First-principles data

formula; space group; case; method; remark; result
Ba₂SnPbO₆; C2/m; -; DFT (PBEsol); without LO-TO splitting; maximum zone-center phonon frequency (no LO-TO splitting) 661 cm⁻¹
Ga2Se2Te; Immm; on the lattice of Sc2Se2Te; r2SCAN meta-GGA; -; "nearest-neighbor distance averaged over all atoms 2.654 Å; average of the 6 shortest interatomic distances from the Ga site 2.741 Å"
Y2NiZnSi2; Pmm2; at 7.5 GPa; HSEsol; doubtful: the cell's symmetry or starting geometry may have kept it from a lower structure; density of states N(E) averaged over approximately E_F ± 0.2 eV 0.464 states/eV per atom
SrO2; Cmcm; +2.25% uniaxial strain along [001], other dimensions held; evGW@r²SCAN; -; calculated E_gap 6.39 eV